Computed values

| Formula | Space group | System | Functional | Remark | Result |
|---|---|---|---|---|---|
| Zr$_{3}$N$_{4}$ | No. 62 | P atom occupying a N lattice site (PN), Wyck. 4c, x/a = 0.36, y/b = 0.25, z/c = 0.48 | r2SCAN with HSE06 band edges | - | (+2/0) charge transition level above the VBM 0.41 eV; (+2/0) charge transition level below the CBM 1.58 eV |
| monoclinic HfO$_{2}$ | No. 14 | vacancy-Al pair (VO–AlHf) | r2SCAN | at or just beyond a band edge in HSE06 | (-2/-3) charge transition level above the VBM 4.94 eV |
| CdCu$_{2}$GeTe$_{2}$S$_{2}$ | No. 5 | In atom occupying a Cd lattice site (InCd) | r2SCAN with HSE06 band edges | - | (+1/0) charge transition level above the VBM 1.03 eV; (+1/0) charge transition level below the CBM 0.01 eV |
| Li$_{4}$GeO$_{4}$ | No. 63 | N atom occupying an O lattice site (NO), Wyckoff site 8f, x = 0, y = 0.2, z = 0.51 | HSE06 | - | (+1/0) charge transition level above the VBM 1.43 eV; (+1/0) charge transition level below the CBM 4.76 eV; (0/-1) charge transition level above the VBM 3.17 eV; (0/-1) charge transition level below the CBM 3.02 eV |